{"formula": "MgZnO2", "sg": "R-3m", "case": "(11-20) surface, 6.0 Å film", "xc": "PBEsol", "EA [eV]": 4.0}
{"formula": "In2AlSb2As (11-20)", "sg": "P3m1", "case": "t_film = 4.4 Å", "xc": "PBEsol", "EA [eV]": 3.7}
{"formula": "beta-mercury(II) sulfide (110)", "case": "t_film = 18.7 Å", "xc": "HSE06", "EA [eV]": 5.0}
{"formula": "caesium chloride", "case": "(001) film, ca. 11 Å thick, outermost cesium exchanged for thallium", "xc": "PBE", "EA [eV]": 2.8}